First-principles data

Conduction electrons in PtN₂S₂ (No. 12) was studied in HSE06 + SOC, where its peak relaxation-time-normalized power factor at 300 K equals 76 ×10¹⁰ W/(m K² s), its peak relaxation-time-normalized power factor at 600 K equals 120 ×10¹⁰ W/(m K² s) and its peak relaxation-time-normalized power factor at 900 K equals 140 ×10¹⁰ W/(m K² s). Within HSE06 + SOC, hole-type charge carriers in Rb₂LiVO₄ (No. 36) (remark: The holes are so heavy that they may hop rather than move in bands, which the calculation assumes) is found to have a peak relaxation-time-normalized power factor at 300 K of 12 ×10¹⁰ W/(m K² s), a peak relaxation-time-normalized power factor at 600 K of 15 ×10¹⁰ W/(m K² s) and a peak relaxation-time-normalized power factor at 900 K of 14 ×10¹⁰ W/(m K² s). Within r2SCAN + SOC, holes in BiSb3Te3S3 (Cm) (remark: The undoped crystal's own electrons and holes change the coefficient by 10 μV/K or more up to 10¹⁸ per cm³ at 300 K, up to 10¹⁹ at 600 K and up to 10¹⁹ at 900 K, and the second set's often at heavier doping and lower temperature too. Those values, of which some even have their sign reversed, hang on the gap, and on giving electrons and holes the same relaxation time. r2SCAN usually makes a gap too narrow. HSE06 gives these bands a gap of 0.27 eV) is found to have a peak relaxation-time-normalized power factor at 300 K of 10 ×10¹⁰ W/(m K² s), a peak relaxation-time-normalized power factor at 600 K of 23 ×10¹⁰ W/(m K² s) and a peak relaxation-time-normalized power factor at 900 K of 32 ×10¹⁰ W/(m K² s). Conduction electrons in matlockite-type TbOCl was studied in r2SCAN + SOC, where its peak relaxation-time-normalized power factor at 300 K equals 22 ×10¹⁰ W/(m K² s), its peak relaxation-time-normalized power factor at 600 K equals 52 ×10¹⁰ W/(m K² s) and its peak relaxation-time-normalized power factor at 900 K equals 80 ×10¹⁰ W/(m K² s). Hole-type charge carriers in Ba₃AsN (No. 12) was studied in HSE06 + SOC, where its peak relaxation-time-normalized power factor at 300 K equals 6.8 ×10¹⁰ W/(m K² s), its peak relaxation-time-normalized power factor at 600 K equals 18 ×10¹⁰ W/(m K² s) and its peak relaxation-time-normalized power factor at 900 K equals 28 ×10¹⁰ W/(m K² s). Hole-type charge carriers in MgHfF₆ (No. 225) was studied in r2SCAN + SOC, where its peak relaxation-time-normalized power factor at 300 K equals 36 ×10¹⁰ W/(m K² s), its peak relaxation-time-normalized power factor at 600 K equals 49 ×10¹⁰ W/(m K² s) and its peak relaxation-time-normalized power factor at 900 K equals 52 ×10¹⁰ W/(m K² s). Hole-type charge carriers in ordered In₀.₁₂₅Al₀.₈₇₅N (No. 8) was studied in HSE06 + SOC, where its peak relaxation-time-normalized power factor at 300 K equals 17 ×10¹⁰ W/(m K² s), its peak relaxation-time-normalized power factor at 600 K equals 42 ×10¹⁰ W/(m K² s) and its peak relaxation-time-normalized power factor at 900 K equals 55 ×10¹⁰ W/(m K² s). Within r2SCAN + SOC, hole-type charge carriers in SrPtSi (No. 198) (remark: The undoped crystal's own electrons and holes change the coefficient by 10 μV/K or more up to 10²¹ per cm³ at 300 K, up to 10²¹ at 600 K and up to 10²¹ at 900 K, and the second set's often at heavier doping and lower temperature too. Those values hang on the overlap, and on giving electrons and holes the same relaxation time. HSE06 gives these bands no gap) is found to have a peak relaxation-time-normalized power factor at 300 K of 0.84 ×10¹⁰ W/(m K² s), a peak relaxation-time-normalized power factor at 600 K of 3.3 ×10¹⁰ W/(m K² s) and a peak relaxation-time-normalized power factor at 900 K of 7.2 ×10¹⁰ W/(m K² s). Within r2SCAN + SOC, conduction electrons in RuMo₂Se₄ (No. 2) (remark: The undoped crystal's own electrons and holes change the coefficient by 10 μV/K or more up to 10¹⁸ per cm³ at 600 K and up to 10¹⁹ at 900 K, and the second set's often at heavier doping and lower temperature too. Those values hang on the gap, and on giving electrons and holes the same relaxation time. r2SCAN usually makes a gap too narrow. HSE06 gives these bands a gap of 0.85 eV) is found to have a peak relaxation-time-normalized power factor at 300 K of 7.3 ×10¹⁰ W/(m K² s), a peak relaxation-time-normalized power factor at 600 K of 18 ×10¹⁰ W/(m K² s) and a peak relaxation-time-normalized power factor at 900 K of 24 ×10¹⁰ W/(m K² s). Conduction electrons in AgBi₂Se₃Cl (No. 11) was studied in HSE06 + SOC, where its peak relaxation-time-normalized power factor at 300 K equals 8.0 ×10¹⁰ W/(m K² s), its peak relaxation-time-normalized power factor at 600 K equals 18 ×10¹⁰ W/(m K² s) and its peak relaxation-time-normalized power factor at 900 K equals 27 ×10¹⁰ W/(m K² s). Hole-type charge carriers in ordered Ba₀.₅Sr₀.₅O₂ (No. 12) was studied in HSE06 + SOC, where its peak relaxation-time-normalized power factor at 300 K equals 15 ×10¹⁰ W/(m K² s), its peak relaxation-time-normalized power factor at 600 K equals 39 ×10¹⁰ W/(m K² s) and its peak relaxation-time-normalized power factor at 900 K equals 58 ×10¹⁰ W/(m K² s). Within r2SCAN + SOC, hole-type charge carriers in ScInS₂ (No. 166) (remark: The undoped crystal's own electrons and holes change the coefficient by 10 μV/K or more up to 10¹⁸ per cm³ at 600 K and up to 10¹⁹ at 900 K, and the second set's often at heavier doping and lower temperature too. Those values hang on the gap, and on giving electrons and holes the same relaxation time. r2SCAN usually makes a gap too narrow. HSE06 gives these bands a gap of 0.82 eV) is found to have a peak relaxation-time-normalized power factor at 300 K of 3.4 ×10¹⁰ W/(m K² s), a peak relaxation-time-normalized power factor at 600 K of 9.0 ×10¹⁰ W/(m K² s) and a peak relaxation-time-normalized power factor at 900 K of 16 ×10¹⁰ W/(m K² s). Within HSE06 + SOC, hole-type charge carriers in Cu₃NbO₄ (No. 121) is found to have a peak relaxation-time-normalized power factor at 300 K of 19 ×10¹⁰ W/(m K² s), a peak relaxation-time-normalized power factor at 600 K of 22 ×10¹⁰ W/(m K² s) and a peak relaxation-time-normalized power factor at 900 K of 20 ×10¹⁰ W/(m K² s). Within r2SCAN + SOC, conduction electrons in Ga₃PTe₃ (No. 8) (remark: The undoped crystal's own electrons and holes change the coefficient by 10 μV/K or more up to 10¹⁸ per cm³ at 300 K, up to 10¹⁹ at 600 K and up to 10²⁰ at 900 K, and the second set's often at heavier doping and lower temperature too. Those values hang on the gap, and on giving electrons and holes the same relaxation time. r2SCAN usually makes a gap too narrow. HSE06 gives these bands a gap of 0.38 eV) is found to have a (S²σ/τ)_max at T = 300 K subject to abs(S) ≥ 100 μV/K of 6.9 ×10¹⁰ W/(m K² s). Within HSE06 + SOC, electrons in CaIn2P2 (R-3m) is found to have a (S²σ/τ)_max at T = 300 K subject to abs(S) ≥ 100 μV/K of 7.3 ×10¹⁰ W/(m K² s). Within r2SCAN + SOC, hole-type charge carriers in BaRh₂Ge₂ (No. 139) (remark: The undoped crystal's own electrons and holes change the coefficient by 10 μV/K or more up to 10²¹ per cm³ at 300 K, up to 10²¹ at 600 K and up to 10²¹ at 900 K, and the second set's often at heavier doping and lower temperature too. Those values, of which some even have their sign reversed, hang on the overlap, and on giving electrons and holes the same relaxation time. HSE06 gives these bands no gap) is found to have a peak relaxation-time-normalized power factor at 300 K of 0.022 ×10¹⁰ W/(m K² s), a peak relaxation-time-normalized power factor at 600 K of 0.074 ×10¹⁰ W/(m K² s) and a peak relaxation-time-normalized power factor at 900 K of 0.064 ×10¹⁰ W/(m K² s).